Computed values

Within r²SCAN, Cu2 Lu2 O5 [Pna2₁] is found to have a G-modulus of 59.0 GPa, a Young's modulus E of 155 GPa, a lateral contraction ratio ν of 0.32, a density of 8.24 g cm⁻³, a bulk modulus of 139 GPa and a universal elastic anisotropy index of 0.42.